At the PBEsol ΔSCF on r²SCAN+rVV10 geometries level, a W atom (in Cl4W; bonded to 4 Cl, and to 4 Cu of the surface) of the adsorbed product of the step WCl5 → WCl4* + Cl* on Cu(111) (clean surface) (coverage = 1.14/nm2) (remark: not checked against measurements; may be in another magnetic state; the product may have lower forms; less sure for a transition metal in a compound) shows a shift in W 4f7/2 core ionisation energy (binding energy plus adsorbate-free surface work function) relative to tungsten attached to 6 F in WF6 gas of -8.54 eV.
According to PBEsol ΔSCF on r²SCAN+rVV10 geometries, a W atom (in Cl5W; bonded to 5 Cl, and to Co and Si of the surface) of reacted WCl6 (split into Cl5W (on Co and Si) and Cl (on Si)) on Si-terminated bare CoSi2(111) surface (outermost trilayer Si-Co-Si) (coverage = 0.91/nm2) (remark: not checked against measurements; other products may be lower; less sure for a transition metal in a compound) has a shift in W 4f7/2 core ionisation energy (binding energy plus adsorbate-free surface work function) relative to tungsten attached to 6 Cl in WCl6 gas of -5.05 eV.
According to r²SCAN ΔSCF on r²SCAN+rVV10 geometries, a W atom (in CH3Cl3W; bonded to C and 3 Cl, and to O of the surface) of the adsorbed product of the step O-WCl4* + AlMe3 → O-WMeCl3* + AlMe2Cl (earlier: WCl5 binds at O-H and loses Cl as HCl) on α-cristobalite SiO2(101) slab with single (Q3) silanols at a coverage of 4.9 nm⁻² (coverage = 0.61/nm2) (remark: not checked against measurements; the product may have lower forms; about the mean of a spin-split line; less sure for a transition metal in a compound) has a W 4f7/2 core-level shift with respect to W bound to 6 F atoms in gaseous WF6 of -5.33 eV, a W 4f7/2 BE shift, initial-state part (reference: W bonded to 6 F in gas-phase WF6) of -3.52 eV and a W 4f7/2 final-state shift (screening part only) vs. W bonded to 6 F in WF6(g) of -1.81 eV.
According to PBEsol ΔSCF on r²SCAN+rVV10 geometries, a W atom (in F5W; bonded to 5 F, and to S of the surface) of the adsorbed product of the step S-H* + WF6 → S-WF5* + HF on germanium (100) surface (2×1) whose dimers each carry one hydrogen atom and one SH group, with all the groups on the same side of the row (coverage = 0.78/nm2) (remark: not checked against measurements; the product may have lower forms; less sure, as electrons probably drifted into a level that the hole pulls down; less sure for a transition metal in a compound) has a W 4f7/2 core-level shift with respect to W bound to 6 F atoms in gaseous WF6 of -5.30 eV.
At the r²SCAN ΔSCF on r²SCAN+rVV10 geometries level, a W atom (in Cl4W; bonded to 4 Cl, and to 3 Ru of the surface) of reacted WCl6 (split into Cl4W (on Ru) and 2 × Cl (on Ru)) on Ru(0001) (clean surface) (coverage = 0.99/nm2) (remark: not checked against measurements; other products may be lower; less sure for a transition metal in a compound) shows a shift in W 4f7/2 core ionisation energy (binding energy plus adsorbate-free surface work function) relative to tungsten attached to 6 Cl in WCl6 gas of -5.96 eV, an initial-state W 4f7/2 binding energy shift (vs. W bound to 6 Cl in gaseous WCl6, work function of the adsorbate-free surface added) of -2.76 eV and a final-state (FS) term of the W 4f7/2 CLS (ref. W bound to 6 Cl in WCl6 gas, adsorbate-free surface WF added) of -3.20 eV.
At the r²SCAN ΔSCF on r²SCAN+rVV10 geometries level, a W atom (bonded to 6 F, and to As of the surface) of intact adsorbed WF6 on clean (110)-oriented GaAs surface (coverage = 0.74/nm2) (remark: not checked against measurements; less sure, as electrons probably drifted into a level that the hole pulls down; less sure for a transition metal in a compound) shows a W 4f7/2 core-level shift with respect to W bound to 6 F atoms in gaseous WF6 of -4.79 eV and a W 4f7/2 final-state shift (screening part only) vs. W bonded to 6 F in WF6(g) of -3.72 eV.
At the HSE06 ΔSCF on r²SCAN+rVV10 geometries level, a W atom (bonded to 6 F, and to N of the surface) of intact adsorbed WF6 on bare GaN(10-10) (coverage 1.01 per nm²) (remark: not checked against measurements; partly dissociated, with a bond stretched by over 18%; less sure, as electrons probably drifted into a level that the hole pulls down; less sure for a transition metal in a compound) shows a W 4f7/2 core-level shift with respect to W bound to 6 F atoms in gaseous WF6 of -4.56 eV.